First-principles data

| compound | theory | remark | reaction energy (each species adsorbed separately) [eV] |
|---|---|---|---|
| reaction Ru(C2H5)Cp(CO)2* → Ru(C2H5)(CO)2* + (Cp)* on Ru(0001) | RPBE//rev-vdW-DF2 | this method puts whole depositions too far uphill | -1.29 |